Computed values

| Compound | Method | Remark | Harmonic Gibbs free energy of adsorption at 10 Pa and 200 °C [eV] | Harmonic Gibbs free energy of adsorption at 10 Pa and 300 °C [eV] | Harmonic Gibbs free energy of adsorption at 10 Pa and 400 °C [eV] |
|---|---|---|---|---|---|
| cyclo[CH(SiH3)CHCHCHCH] adsorbate on Ni-terminated Ni2Si(100) in the δ phase (setting with b < a < c) | rev-vdW-DF2 | this method missed its lab check on binding energies | -1.60 | -1.29 | -0.98 |